First-principles data

Q: What does HSE06, with r2SCAN's spin-orbit correction give for CaTe3O8 [C2/c, No. 15]?
A: The calculated band gap energy Eg of the photodiode material is 3.66 eV.

Q: What does r²SCAN give for RuIr3 [I4/mmm]?
A: The formation enthalpy is 0.0 eV/atom.

Task: estimate the HSE result for Na4Sn5O12 [P-1].
Answer: formation enthalpy -1.7 eV/atom

Q: What does r²SCAN give for CaCoRhSi2 [I-4m2] (spin-orbit: if heavy)?
A: The phonon-limited electrical resistivity at room temperature in the lowest-resistivity direction is 8.33 micro-ohm cm, the resistivity anisotropy ρ_max/ρ_min is 1.69, the Ziman resistivity ρe-ph at T = 77 K (r²SCAN plus SOC correction, if any) is 1.13 micro-ohm cm, the d ln ρe-ph/dT at room temperature (r2SCAN, SOC-corrected where applicable) is 0.402 % per K, the Drude relaxation time at room temperature (r2SCAN, with any spin-orbit correction) is 23.3 fs and the unscreened plasma frequency (r2SCAN, spin-orbit corrected where applicable) is 4.29 eV.

Q: What does r²SCAN give for Zn3BeTe4 [P-43m]?
A: The calculated Eg (direct) is 2.30 eV.

Q: What does r²SCAN give for the (213) surface plane of cesium tetraperoxotantalate (Cs3Ta(O2)4) [I-42m, No. 121] (remark: may be polar)?
A: The γ_surf is 0.3 J m-2.

Q: What does HSE give for CdZn4Se4S [Imm2]?
A: The phonon thermal conductivity in the direction of highest conductivity at room temperature from HSE06 Boltzmann transport calculations is 11.63 W m⁻¹ K⁻¹.

Task: estimate the r2SCAN+U result for Cu2Nb2O7 [P-1, No. 2].
Answer: phonon mean free path at 50% cumulative lattice thermal conductivity at room temperature (BTE, r2SCAN+U) 6.5 nm, Γ_4ph/Γ_total of heat-carrying phonons at room temperature (r2SCAN+U, BTE) 20.2 % and r2SCAN+U lattice thermal conductivity at room temperature for a grain size of 50 nm, normalized to the bulk value 82.9 %

Q: What does perturbation theory (r2SCAN) give for Ba3CeSe7 [Imm2]?
A: The clamped-ion permittivity ε∞ used for AMSET transport calculations is 7.2.

Task: estimate the r2SCAN+rVV10 with the gap of HSE06, with independent particles result for Mg4CdSe5 [P3m1, No. 156].
Answer: imaginary refractive index k of the film at 633 nm 0.00 and film n at 633 nm 2.24

Q: What does r2SCAN+rVV10 give for In2TeSe2 [I41md, No. 109]?
A: The largest eigenvalue of κ_lat (r2SCAN, phonon BTE, T = 300 K) is 1.23 W m⁻¹ K⁻¹.

Q: What does r²SCAN give for W2Ir2PtB5 [Imm2, No. 44]?
A: The bulk elastic modulus is 307 GPa.

Task: estimate the r2SCAN+rVV10 result for the (150) surface of LaSnBi [Cmcm].
Answer: work function 3.9 eV

Q: What does r²SCAN give for Ti6N [P-31m, No. 162]?
A: The shear modulus is 78 GPa and the modulus of elasticity is 197 GPa.

Q: What does r2SCAN with spin-orbit coupling give for SbAs3Te6 [P21/m]?
A: The E_inv (r2SCAN, negative for inverted bands) is 0.48 eV.

Q: What does r²SCAN give for the NbOsB(021) surface [Pbam, No. 55]?
A: The work function is 4.4 eV.

Q: What does r²SCAN give for Ho3Pt [Pnma, No. 62] (remark: 4f levels left out)?
A: The calculated band gap is 0.0 eV.

Task: estimate the r²SCAN result for the (010) surface plane of strontium tetraborate (SrB4O7) [Pmn21, No. 31].
Answer: γ_surf 0.9 J m-2

Task: estimate the PBEsol, with the gap widened to HSE06's result for I-copper tungsten sulfide [I-42m, No. 121].
Answer: ε∞ (scissor-corrected to the HSE06 gap) 5.8 and static relative permittivity εr with the bandgap opened to match HSE06 6.2

Q: What does Eliashberg theory (on r2SCAN's linear response, with PBEsol's spin-orbit correction) give for TaGa2 [I41/amd, No. 141] (spin-orbit: if heavy)?
A: The isotropic Eliashberg Tc is 0.0 K, the anisotropic Eliashberg Tc (r2SCAN, with any spin-orbit correction) is 0.1 K, the electron-phonon coupling strength is 0.31, the logarithmic average phonon frequency ω_log in r2SCAN, including any spin-orbit correction is 13.3 meV, the linear specific heat coefficient γel (r2SCAN, incl. any SOC correction) is 2.27 mJ/(mol K²) and the product λ⟨ω²⟩ of EPC constant and mean square phonon frequency in r2SCAN, with any SOC correction is 83 meV².

Task: estimate the r²SCAN result for the Cr3Rh7(100) surface [Amm2, No. 38].
Answer: γ_surf 2.1 J m-2

Q: What does r2SCAN+rVV10 give for AgCuHgGeSe4 [I-4]?
A: The shear modulus is 16 GPa and the modulus of elasticity is 45 GPa.

Q: What does r2SCAN+rVV10 give for the ScB3O6(111) surface [C2, No. 5]?
A: The γ_surf is 0.7 J m-2.

Task: estimate the G0W0 from r2SCAN result for SrCu2Sn2 [C2/m].
Answer: inelastic lifetime τ of 2 eV electrons in the G0W0 approximation 13.0 fs, electron IMFP at 2 eV (G0W0) 7.7 nm, electron IMFP at 5 eV (G0W0) 1.9 nm, G0W0 hole lifetime at 2 eV 7.3 fs and hole λ_inel (2 eV, G₀W₀) 2.9 nm